| crystal | symmetry | method | remark | result |
|---|---|---|---|---|
| Mg2PtZn6 | P-3m1 | DFT-r2SCAN | - | interband contribution to ε_2 at 3 eV 9.9; interband contribution to ε_2 at 5 eV 3.8 |
| BaCuScTe2Se | Cmcm | r2SCAN+rVV10 | - | energy above hull (E_hull) 4 meV per atom; cohesive energy per atom 4.54 eV/atom; theoretical density 5.95 g/cc; formation energy with SOC -1.485 eV/atom |
| La3Cu4In2 | C2/m | DFT-r2SCAN | - | unscreened Drude plasma energy 3.02 eV; smallest eigenvalue of the unscreened plasma frequency tensor 2.42 eV; lowest plasmon excitation energy 11.84 eV; Q_LSP (−ε′/ε″) at 633 nm 0.39; opaque-surface solar absorptance α_sol 40 %; VLT (10 nm film) 31 % |
| Ca3PtIn3Sn2 | P-62m | DFT-r2SCAN | - | elastic shear modulus 37.7 GPa; E-modulus 93.0 GPa; Poisson's ratio ν 0.23; theoretical density 6.58 g/cc; bulk modulus −V(∂P/∂V) 58.0 GPa; A_U 0.16 |
| Fe2Pd5Pt5 | C2/m | DFT-r2SCAN | - | density of states at the Fermi energy 0.70 per eV per atom |
| Ni6CuGa3 | P21/m | DFT-r2SCAN | - | density of states at the Fermi energy 0.52 per eV per atom |
| PbHg4F10 | I4/m | DFT-r2SCAN | - | hole effective mass in the ab plane 10 m0; m_h* along c 1.9 m0 |
| Na2MoO2F4·H2O | P212121 | r2SCAN+rVV10 shifted to the HSE06 gap | - | photon energy at which the direct absorption coefficient reaches 1 μm⁻¹ 5.40 eV; calculated absorption onset relative to the band gap 0.05 eV; photon energy at which the direct absorption coefficient reaches 10 μm⁻¹ 6.31 eV; linear absorption coefficient (direct transitions, 589 nm) 0.00 per μm; photovoltaic efficiency limit of a 0.5 μm film from direct optical transitions 0.0 % |
| Na3Ag2IrO6 | C2/m | DFT-r2SCAN | - | orbital-resolved DOS at E_F for Ag 4d (eV⁻¹ per Ag atom) 0.50; orbital-resolved DOS at E_F for Ir 5d (eV⁻¹ per Ir atom) 0.40; orbital-resolved DOS at E_F for O 2p (eV⁻¹ per O atom) 0.28 |
| stillwellite PrSiBO5 | - | DFT-r2SCAN | - | electron DOS mass m_de 3.0 m0; effective DOS N_c (T = 300 K) 1.3e+20 cm^-3; spacing of the two lowest CBs 0.00 eV; effective mass (holes) 2.6 m0; DOS effective mass m*_DOS (holes) 9.1 m0; 300 K effective density of valence-band states N_V 6.9e+20 cm^-3 |
| CaNbB4 | P6/mmm | DFT-r2SCAN | metallic, and in good metals electrons carry most of the heat | electronic part of the thermal conductivity at 300 K derived from the electrical resistivity via the W–F law 36 W m⁻¹ K⁻¹; bulk-to-shear modulus ratio 1.01; longitudinal wave speed c_L 9.79 km s⁻¹; transverse sound velocity 6.39 km s⁻¹; Debye velocity 7.01 km s⁻¹; Debye temperature T_D 954 K; theoretical minimum κ_L 2.6 W m⁻¹ K⁻¹ |
| Mn3Pd12Pt | P4/mmm | DFT-r2SCAN | - | nearest-neighbour Mn–Pd distance 2.75 Å; nearest-neighbour spacing d(Pd–Pd) 2.75 Å; nearest-neighbour Pd–Pt distance 2.75 Å |
| Cs4LaNp3O12 | I4/mmm | r2SCAN+U | - | magnitude of C_Q(La) 37.5 MHz; highest La NQR frequency 8.04 MHz |
| PtTi3S8 | R-3m | r2SCAN+rVV10 | - | bandgap pressure coefficient α_P -62.8 meV/GPa; calculated volume deformation potential of the band gap a_V 1.94 eV; calculated change in the smallest direct energy gap per unit volumetric strain 1.94 eV; bulk modulus −V(∂P/∂V) 30.8 GPa |
| Rh7B3 | P63mc | DFT-r2SCAN | - | worst-axis ρ_0λ 15.6 ×10⁻¹⁶ Ω m² |
| Mn2PdAu2 | C2/m | DFT-r2SCAN | - | electric field gradient (EFG) V_zz at manganese nuclei -0.75 ×10²¹ V/m²; EFG asymmetry parameter η at the Mn site 0.84; magnitude of C_Q(Mn) 5.98 MHz; highest Mn NQR frequency 1.62 MHz; electric field gradient (EFG) V_zz at palladium nuclei 5.85 ×10²¹ V/m²; EFG asymmetry parameter η at the Pd site 0.85 |